Computed values

r2SCAN+rVV10 run on LaSn2Sb2 [Cmcm, No. 63] finished: unscreened plasma energy of free electrons = 4.07 eV, least unscreened plasma energy over polarisations = 1.43 eV, lowest plasmon = 14.13 eV, plasmonic quality −ε1/ε2 at 633 nm = 0.19, sunlight absorbed by an opaque piece = 34 %, daylight through a 10 nm film = 17 %